## TaNbCN (11$\bar{2}$0) surface (R3m, no. 160), 6.3 Å thick film
PBEsol results
electron work function: 3.95 eV

## Fe2SSe (P21/m), sheet, 2 layers
rVV10 results
remark: doubtful
electron work function: 4.68 eV

## SrNi$_{2}$Ge$_{2}$ (100) surface (I4/mmm, no. 139), 12.4 Å thick film
LDA results
electron work function: 4.10 eV

## MoGeSi (010) surface (Fdd2, no. 43), 8.8 Å thick film
r2SCAN results
electron work function: 4.33 eV

## Zr$_{2}$TaC$_{3}$ (10$\bar{1}$0) surface (P$\bar{3}$m1, no. 164), 8.4 Å thick film
LDA results
electron work function: 3.85 eV

## PdZn (R-3m), (11-20) surface, 8.5 Å film
PBE results
electron work function: 4.53 eV

## TiNiGe (100) surface (Pnma, no. 62), 9.2 Å thick film
PBE results
electron work function: 2.84 eV

## IrPdSi2 (Pmn21), (100) surface, 3.5 Å film
PBEsol results
electron work function: 4.66 eV